- NbP (I41md), -4.5% biaxial strain in the (100) plane: PET-MAD-S 1.6+D3(BJ) (machine-learned potential) strain-induced change in total energy 62.12 meV per atom, average in-plane normal stress (+ tensile, − compressive) -15.26 GPa